Calculated properties

Y3IrAu2In3 (P-62m)
functional: r2SCAN
Y 4d PDOS per atom integrated over occupied states: 2.1
occupied Y 4d band center relative to the Fermi level: -2.40 eV
Ir 5d PDOS per atom integrated over occupied states: 8.1
occupied Ir 5d band center relative to the Fermi level: -2.30 eV
Au 5d PDOS per atom integrated over occupied states: 9.5
occupied Au 5d band center relative to the Fermi level: -5.12 eV

MgIn2 (Cmcm)
functional: r2SCAN
In 5s PDOS per atom integrated over occupied states: 1.4
occupied In 5s band center relative to the Fermi level: -4.97 eV
In 5p PDOS per atom integrated over occupied states: 2.2
occupied In 5p band center relative to the Fermi level: -3.28 eV

Cs3KZn2Br8 (P-3m1)
functional: r2SCAN+rVV10
Cs 5p PDOS per atom integrated over occupied states: 6.0
band center ε_5p − E_VBM of occupied Cs states: -6.72 eV
K 3p PDOS per atom integrated over occupied states: 6.0
band center ε_3p − E_VBM of occupied K states: -11.94 eV
Zn 3d PDOS per atom integrated over occupied states: 10
band center ε_3d − E_VBM of occupied Zn states: -5.19 eV

Sc2InSe4 (Cmcm)
functional: r2SCAN
Sc 3d PDOS per atom integrated over occupied states: 1.6
In 5s PDOS per atom integrated over occupied states: 1.4
occupied In 5s band center relative to the Fermi level: -4.21 eV
In 5p PDOS per atom integrated over occupied states: 1.3
Se 4p PDOS per atom integrated over occupied states: 4.7
occupied Se 4p band center relative to the Fermi level: -3.17 eV

Ba3Pt3Sn (Cmcm)
functional: r2SCAN
Sn 5p PDOS per atom integrated over occupied states: 3.3
occupied Sn 5p band center relative to the Fermi level: -2.55 eV

PaAt4 (C2/m)
functional: r2SCAN+rVV10
Pa 6d PDOS per atom integrated over occupied states: 2.5
band center ε_6d − E_VBM of occupied Pa states: -3.49 eV
Pa 5f PDOS per atom integrated over occupied states: 1.8
band center ε_5f − E_VBM of occupied Pa states: -0.76 eV
At 6p PDOS per atom integrated over occupied states: 5.1
band center ε_6p − E_VBM of occupied At states: -2.36 eV

Y2Zn2GeSi (Pmmn)
functional: r2SCAN
Y 4d PDOS per atom integrated over occupied states: 2.3
occupied Y 4d band center relative to the Fermi level: -2.21 eV
Zn 3d PDOS per atom integrated over occupied states: 9.9
occupied Zn 3d band center relative to the Fermi level: -7.80 eV
Ge 4s PDOS per atom integrated over occupied states: 1.4
occupied Ge 4s band center relative to the Fermi level: -9.20 eV

BiScTe3 (R3m)
functional: r2SCAN+rVV10
Bi 6s PDOS per atom integrated over occupied states: 2.0
band center ε_6s − E_VBM of occupied Bi states: -11.22 eV
Bi 6p PDOS per atom integrated over occupied states: 2.6
Sc 3d PDOS per atom integrated over occupied states: 1.7
band center ε_3d − E_VBM of occupied Sc states: -2.16 eV
Te 5s PDOS per atom integrated over occupied states: 1.8

La2YAlC (P4/mmm)
functional: r2SCAN
C 2p PDOS per atom integrated over occupied states: 3.2
occupied C 2p band center relative to the Fermi level: -1.75 eV

FeGe4P4 (P1)
functional: r2SCAN
P 3p PDOS per atom integrated over occupied states: 3.5
band center ε_3p − E_VBM of occupied P states: -3.86 eV

Y3Sc3ReTe2 (P-62m)
functional: r2SCAN
Te 5s PDOS per atom integrated over occupied states: 1.6
occupied Te 5s band center relative to the Fermi level: -12.93 eV
Te 5p PDOS per atom integrated over occupied states: 4.5
occupied Te 5p band center relative to the Fermi level: -4.74 eV

C7H9Cl3GaN (P-1)
functional: r2SCAN+rVV10
N 2p PDOS per atom integrated over occupied states: 3.3
band center ε_2p − E_VBM of occupied N states: -4.49 eV
H 1s PDOS per atom integrated over occupied states: 0.7
band center ε_1s − E_VBM of occupied H states: -4.73 eV
Ga 4s PDOS per atom integrated over occupied states: 0.8
band center ε_4s − E_VBM of occupied Ga states: -7.79 eV

BaRh5As2 (Immm)
functional: r2SCAN
Ba 5p PDOS per atom integrated over occupied states: 5.9
occupied Ba 5p band center relative to the Fermi level: -12.98 eV
Rh 4d PDOS per atom integrated over occupied states: 8.4
occupied Rh 4d band center relative to the Fermi level: -2.30 eV
As 4s PDOS per atom integrated over occupied states: 1.6
occupied As 4s band center relative to the Fermi level: -12.25 eV

YNiIr2Al4 (R-3m)
functional: r2SCAN
Al 3p PDOS per atom integrated over occupied states: 2.2
occupied Al 3p band center relative to the Fermi level: -4.15 eV

Sc2Hf4C3S3 (C2/c)
functional: r2SCAN
Sc 3d PDOS per atom integrated over occupied states: 1.8
occupied Sc 3d band center relative to the Fermi level: -3.25 eV
Hf 5d PDOS per atom integrated over occupied states: 2.9
C 2p PDOS per atom integrated over occupied states: 3.4
occupied C 2p band center relative to the Fermi level: -3.27 eV
S 3p PDOS per atom integrated over occupied states: 4.7

Mg2Co5SiB2 (P4/mbm)
functional: r2SCAN
Co 3d PDOS per atom integrated over occupied states: 8.0
occupied Co 3d band center relative to the Fermi level: -1.99 eV
Si 3p PDOS per atom integrated over occupied states: 3.1
occupied Si 3p band center relative to the Fermi level: -4.59 eV
B 2p PDOS per atom integrated over occupied states: 2.8
occupied B 2p band center relative to the Fermi level: -4.48 eV